PBEsol on HSE06 geometries run on rutile (TiO2), Mo_Ti center, charge 0, spin 1, about C2h symmetry, nucleus: Mo with 6 O at 1.97 to 2.05 Å, part of the defect and with the most spin (remark: not checked against measurements) finished: molybdenum-95 NQCC = 1.88 MHz